DFT results

Crystal, Space group, Case, Theory, Result
Li2TiNb3N6, "Pmm2, #25", -, DFT (r2SCAN), density 5.96 g/cm³; energy above competing phases 19 meV/atom; cohesive energy 6.00 eV/atom; states at Fermi level 0.24 per eV per atom
LuGaH, "Cmcm, #63", -, r²SCAN+rVV10, density 9.49 g/cm³; energy above competing phases 31 meV/atom; cohesive energy 4.01 eV/atom; states at Fermi level 0.31 per eV per atom
LaIr, Pnma, -, DFT (r2SCAN), density 11.45 g/cm³; cohesive energy 6.25 eV/atom; states at Fermi level 0.29 per eV per atom
Cs3Ge2Cl7, "I4/mmm, #139", -, r²SCAN+rVV10, density 3.51 g/cm³; energy above competing phases 18 meV/atom; cohesive energy 3.34 eV/atom
CaIrN, P4/mmm, -, r²SCAN+rVV10, density 8.42 g/cm³; energy above competing phases -60 meV/atom; cohesive energy 5.62 eV/atom; states at Fermi level 0.28 per eV per atom
KNbOBr4, C2, no spin, r²SCAN+rVV10, density 4.10 g/cm³; cohesive energy 4.06 eV/atom
Ti3Si, P63/mmc, -, DFT (r2SCAN), density 4.61 g/cm³; energy above competing phases 59 meV/atom; cohesive energy 5.16 eV/atom; states at Fermi level 0.82 per eV per atom
LaAsTe4, "P4mm, #99", without spin polarization, r²SCAN+D4, density 6.51 g/cm³; states at Fermi level 0.259 per eV per atom
Pt4Cu3In, "Im-3m, #229", -, DFT (r2SCAN), density 15.60 g/cm³; cohesive energy 4.84 eV/atom; states at Fermi level 0.195 per eV per atom
Rb2CaSnO4, "P2/m, #10", -, DFT (r2SCAN), density 5.12 g/cm³; energy above competing phases 51 meV/atom; cohesive energy 4.35 eV/atom
TiNbPS, "P3m1, #156", -, DFT (r2SCAN), density 5.46 g/cm³; energy above competing phases 67 meV/atom; cohesive energy 5.68 eV/atom; states at Fermi level 0.21 per eV per atom
CsNaBe2Cl6, C2/c, -, r²SCAN+rVV10, density 2.61 g/cm³; energy above competing phases 38 meV/atom; cohesive energy 3.69 eV/atom